Calculated properties

[DD-r2SCAN] cubic red copper oxide (Cu2O) in Pn-3m, complex of a N dopant on an O site and a N dopant on an O site, global-minimum configuration found for each charge state (remark: the spin is unsure; not checked against measurements): relaxation volume ΔV_rel of the 0 charge state = -2.8 Å³